Computed values

1. RbNi(SeH)Se in Cmce: r²SCAN high-frequency dielectric constant ε∞ (r2SCAN) 6.43
2. Ba₂PdH₆ in Cmce: r²SCAN high-frequency dielectric constant ε∞ (r2SCAN) 5.99
3. RhPSe in P2₁3: r²SCAN high-frequency dielectric constant ε∞ (r2SCAN) 17.30
4. potassium hexafluoroarsenate(V) in R3̄: r²SCAN high-frequency dielectric constant ε∞ (r2SCAN) 1.97
5. Li₃BiO₄ in I4/mmm: r²SCAN high-frequency dielectric constant ε∞ (r2SCAN) 4.77
6. I-Cu2MoS4 in I-42m: r²SCAN high-frequency dielectric constant ε∞ (r2SCAN) 6.99
7. LaAuSeS in Pbcm: r²SCAN high-frequency dielectric constant ε∞ (r2SCAN) 9.79
8. TlZnCl3 in Cmcm: r²SCAN high-frequency dielectric constant ε∞ (r2SCAN) 4.22
9. Tl2Cd3(CN2)4 in C2/m: r²SCAN high-frequency dielectric constant ε∞ (r2SCAN) 4.99
10. KBiClF₆ in Cm: r²SCAN high-frequency dielectric constant ε∞ (r2SCAN) 1.98
11. Be₄OI₆ in R3: r²SCAN high-frequency dielectric constant ε∞ (r2SCAN) 3.57
12. Li2C2O4 in C2/m: r²SCAN high-frequency dielectric constant ε∞ (r2SCAN) 2.39